crystal, system, theory, remark, change in electrostatic potential from the bottom vacuum to the top vacuum [mV]
"α-In2Se3/α-In2Se3 bilayer (top layer fourfold side down, bottom layer fourfold side up, stacking AcBbA BcCaB)", "compressive normal stress of 0.5 GPa across the layers, letters run bottom to top, capital letters denote anions", HSE06-D3(BJ) on r2SCAN+rVV10 geometries, "not checked against measurements; a layer's own planes slip at some shifts, so it may keep its form only by symmetry", 0.6